Q: What does r2SCAN give for MgDy2Ge2 (P4/mbm, no. 127)?
A: The reflectance (450 nm) is 47 %, the reflectance (550 nm) is 48 %, the reflectance (633 nm) is 47 % and the reflectance (650 nm) is 46 %.